{"compound": "free-standing rutile (P42/mnm) SnO2(110) slab with 6 cation layers", "system": "2 × 1 lateral supercell, no passivation, Ga_Sn ×2 and V_O ×1 per 43 Å² cell, dopants in the outermost cation plane", "method": "one-shot HSE06 on r2SCAN+rVV10 orbitals and geometries", "remark": "the same calculation in r2SCAN+rVV10 missed its lab check", "segregation energy of Ga from the film's middle, negative if favorable [eV per Ga]": -0.610}